Computed values

| crystal | symmetry | functional | log moment slope with log volume | hydrostatic bulk modulus [GPa] |
|---|---|---|---|---|
| Zr2TiSn | P4/mmm | r2SCAN meta-GGA | 2.10 | 98.6 |
| MnNi5Ga2 | I4/mmm | r2SCAN meta-GGA | 0.99 | 177 |